Task: estimate the DFT-r2SCAN result for the orthorhombic Al4CaPt (110) surface in Cmcm, #63 (8.1 Å thick film) (remark: doubtful: the cells may differ in a second way, such as a distortion that only some of them made, so their differences needn't come from the stated change).
Answer: E_vac − EF 3.75 eV

Q: What does DFT-r2SCAN give for the (11-20) surface of LaY4Se5 in R-3m (4.0 Å film)?
A: The E_vac − EF is 2.89 eV.

Task: estimate the DFT-r2SCAN result for the hexagonal AlMnPt (11-20) surface in P63/mmc, #194 (6.4 Å thick film).
Answer: E_vac − EF 4.73 eV

Q: What does AM05 give for the (110) surface of Rh5Cu in C2/m (6.8 Å film)?
A: The E_vac − EF is 4.40 eV.